Na2KS3 (Amm2) / vdW-DF-cx / electron effective mass: 0.49 m_0
ordered Mg0.5Cd0.5S (R3m), ε_biax = -2% in the (0001) plane / PBEsol / (0001) out-of-plane strain: 1.802 %